{"formula": "ordered WS1.5Se0.5", "sg": "Pmc2_1, no. 26", "case": "isolated sheet, 2 ML", "xc": "HSEsol", "theoretical direct band gap [eV]": 1.950}
{"formula": "m-lithium zirconate", "xc": "DFT (PBE)", "remark": "doubtful", "reciprocal of the direction-averaged inverse hole effective mass [m_0]": 1.492}
{"formula": "copper thallium selenide CuTlSe2", "sg": "I-42d, no. 122", "case": "(110) surface, 6.2 Å slab", "xc": "DFT (PBEsol)", "E_vac − E_CBM [eV]": 4.76}
{"formula": "δ′-dititanium nitride", "sg": "I4_1/amd, no. 141", "case": "(001) surface, 8.8 Å slab", "xc": "DFT (r2SCAN)", "density of states at the Fermi level [states/eV per atom]": 0.471}
{"formula": "CdTeMoO6", "sg": "P-42_1m, no. 113", "case": "isolated sheet, layer number N = 1", "xc": "r²SCAN+D3(BJ)-ATM", "VBM depth below vacuum [eV]": 8.30}
{"formula": "Nb3V2N5", "sg": "Amm2", "case": "(010) surface, 14.3 Å film", "xc": "DFT (PBE)", "electronic density of states near the Fermi level (within about 0.2 eV) [states/eV per atom]": 0.373}
{"formula": "magnesium beryllium cadmium telluride Mg2BeCd2Te5", "sg": "R3m, no. 160", "xc": "PET-OMat-S (machine-learned potential)", "bulk modulus B0 [GPa]": 37}
{"formula": "cesium strontium chloride (CsSrCl3)", "sg": "Cmcm, no. 63", "xc": "DFT (PBEsol)", "effective mass of electrons [m_0]": 0.42}
{"formula": "CoRu intermetallic", "sg": "R-3m, no. 166", "xc": "SevenNet-l3i5 (machine-learned potential)", "V/N [A^3/atom]": 12.5}
{"formula": "sodium antimonite (NaSbO2)", "sg": "C2/c, no. 15", "case": "(110) surface, 9.2 Å slab", "xc": "DFT (r2SCAN)", "E_vac − E_CBM [eV]": 1.99}
{"formula": "BiSb3S3Te3", "case": "sheet", "xc": "LAK", "remark": "doubtful", "E_vac − E_CBM [eV]": 4.40}
{"formula": "indium nitride (InN)", "sg": "F-43m, no. 216", "case": "(110) surface, 12.5 Å slab", "xc": "DFT (r2SCAN)", "VBM depth below vacuum [eV]": 5.30}
{"formula": "dititanium carbide (Ti2C)", "sg": "C2/m, no. 12", "case": "oxygen incorporated on the carbon sublattice (O_C), 1 in every 12 substituted", "xc": "DFT (PBE)", "ΔE_sub [eV]": -3.18}
{"formula": "barium manganese phosphide BaMn2P2", "sg": "I4/mmm, no. 139", "case": "(101) surface, 3.6 Å slab", "xc": "DFT (PBEsol)", "surface formation energy [J/m^2]": 1.41}
{"formula": "SnSi5C6", "sg": "P3m1", "case": "P substituting for C (site 6 of 6), 1 in 24", "xc": "PW91", "remark": "doubtful", "total spin moment per cell [μ_B]": 0.003, "largest atomic spin magnetic moment [μ_B]": 0.001}
{"formula": "AgCuAu2Sn2 intermetallic", "sg": "Immm, no. 71", "xc": "PET-OMat-S (machine-learned potential)", "E_f [eV per atom]": -0.10}
{"formula": "rubidium chromium chloride Rb3Cr2Cl9", "sg": "P6_3/mmc, no. 194", "xc": "r²SCAN+rVV10", "largest atomic spin magnetic moment [μ_B]": 2.635}
{"formula": "rock salt vanadium carbide", "case": "neutral nitrogen interstitial (N_i), supercell of 32 atoms, under vanadium-rich conditions", "xc": "DFT (LDA)", "remark": "doubtful: it includes the strain energy of another functional's geometry", "energy of formation [eV]": 3.32}
{"formula": "GeSc2Se2Te2", "sg": "Imm2, no. 44", "case": "(100) surface, 8.4 Å slab", "xc": "DFT (PBEsol)", "surface formation energy [J/m^2]": 0.32}
{"formula": "zirconium silicate (ZrSiO4)", "sg": "I4_1/amd, no. 141", "experiment": "band gap = 6.5 eV (body-centred tetragonal, approximate experimental value)", "xc": "DFT (PBE)", "theoretical Eg [eV]": 4.59}
{"formula": "rock-salt SnP", "sg": "Fm-3m", "case": "Sb substituting for Sn, 1 in 16", "xc": "r²SCAN+D3(BJ)-ATM+SOC", "electronic density of states near the Fermi level (within about 0.4 eV) [states/eV per atom]": 0.315}
{"formula": "zinc metastannate (ZnSnO3)", "sg": "C2/m, no. 12", "case": "(100) surface, 12.6 Å slab", "xc": "DFT (PBE)", "E_vac − E_CBM [eV]": 5.54}
{"formula": "Si2N2O", "sg": "Cmc21", "case": "As substituting for O, 1 in 6", "xc": "DFT (PBE)", "total spin moment per cell [μ_B]": 1, "largest atomic spin magnetic moment [μ_B]": 0.922}
{"formula": "fcc platinum", "case": "(001) surface, 3.9 Å slab", "experiment": "Pt (fcc, Fm-3m): work function = 5.65 eV (polycrystal)", "xc": "DFT (PBE)", "work function Φ [eV]": 5.79}
{"formula": "WMo", "sg": "Cmmm", "case": "(010) surface, 4.5 Å film", "xc": "DFT (PBE)", "mean nearest-neighbor separation [angstrom]": 2.583, "film thickness (nucleus to nucleus) [angstrom]": 2.116, "minimum interatomic distance [angstrom]": 2.531}
{"formula": "orthorhombic PdSn", "case": "(100) surface, 12.3 Å slab", "xc": "DFT (PBEsol)", "work function Φ [eV]": 4.45}
{"formula": "ordered InTe0.5Se0.5", "sg": "R3m, no. 160", "case": "isolated sheet, 3 ML", "xc": "PBE+D3", "remark": "doubtful", "E_vac − E_CBM [eV]": 3.87}
{"formula": "trigonal selenium", "case": "neutral oxygen interstitial (O_i), pure-element reservoirs, 27-atom supercell", "xc": "MACE-MPA-0 (machine-learned potential)", "energy of formation [eV]": -0.52}
{"formula": "ordered Hf0.25Ti0.75Si2", "sg": "C222, no. 21", "xc": "DFT (PBE)", "electronic density of states near the Fermi level (within about 0.4 eV) [states/eV per atom]": 0.331}
{"formula": "iron copper iridium selenide FeCuIr4Se8", "sg": "F-43m, no. 216", "case": "neutral iron-on-iridium antisite (Fe_Ir), 28 atoms per supercell", "xc": "DFT (LDA)", "remark": "not the ground state", "electronic density of states near the Fermi level (within about 0.4 eV) [states/eV per atom]": 0.599, "spin polarization P close to the Fermi level [%]": -35.02, "total spin moment per cell [μ_B]": 9.55, "largest atomic spin magnetic moment [μ_B]": 3.241}
{"formula": "lead tetrafluoride (PbF4)", "sg": "I4/mmm, no. 139", "case": "isolated sheet, 3 ML", "xc": "DFT (LDA)", "remark": "doubtful", "reciprocal of the direction-averaged inverse hole effective mass [m_0]": 8.890}
{"formula": "TiSnS2Se2", "sg": "Cm", "xc": "rev-vdW-DF2", "V/N [A^3/atom]": 23.0}